crystal  space group  system  theory  remark  isotropic ¹⁷O HFCC [MHz]  anisotropic ¹⁷O hyperfine coupling constant b (A∥ = a + 2b) [MHz]
quartz (SiO2)  P3221, no. 154  P incorporated on the O sublattice (P_O), charge +1, spin 1, about C1 symmetry, nucleus: O with 2 Si at 1.60 to 1.63 Å, 3.02 Å from the atom with the most spin  r2SCAN on HSE06 geometries  the ground state is unsure; in a test radical the isotropic part was over 25% off the all-electron value  -11.9  -3.23